- HfTiNi2Ge2 [R3m]: HISS computed band gap 0.74 eV
- Na2HgSiS2Se2 [Fmm2]: HSE volume 26.4 Å³/atom
- Pt2IrZn [Cmmm]: PET-OMat-S (machine-learned potential) shear modulus (Hill average) 95.22 GPa, Young's modulus (Hill average) 251.1 GPa, Poisson's ratio (Hill average) 0.318, longitudinal speed of sound in a polycrystal 4.441 km/s, transverse speed of sound in a polycrystal 2.293 km/s, elastic Debye temperature 311.0 K
- ordered Mg0.25Zn0.75Te [P-43m], +3% (110) biaxial strain: GGA-PBEsol (remark: doubtful) static dielectric constant 11.3
- R-Nb2O5 [C2/m], +3.6% shear strain between [010] and [001]: DFT-LDA computed smallest direct gap 2.844 eV [experiment: unstrained Nb2O5 (orthorhombic, Pbam): band gap 3.5 eV]
- Rb5HBr3F [Cm]: HSE lowest optical phonon at the zone centre (negative if imaginary) 27.28 cm⁻¹
- V2PdAsS4 [P-3m1]: HSE (remark: doubtful: it includes the strain energy of another functional's geometry) formation energy -0.74 eV/atom
- KMg4Sb3 [P4/mmm]: PET-MAD-S 1.6+D3(BJ) (machine-learned potential) shear modulus (Hill average) 13.43 GPa, Young's modulus (Hill average) 33.98 GPa, elastic constant C11 64.73 GPa, elastic constant C12 7.20 GPa, elastic constant C13 9.36 GPa, elastic constant C33 40.09 GPa
- LiAuS [Cmcm]: vdW-DF3-opt2 formation energy -0.73 eV/atom
- ZnAg6Al [P-6m2]: GGA-PBEsol bulk modulus 119 GPa
- AgMg4Zn [Cmmm]: MS2 density of states within about 0.4 eV of the Fermi level 0.330 states/eV per atom
- ZnSnSe [P3m1], same cell size and shape as HgSnSe: r2SCAN+SOC density of states within about 0.2 eV of the Fermi level 0.245 states/eV per atom, mean Fermi velocity 5.862 10⁵ m/s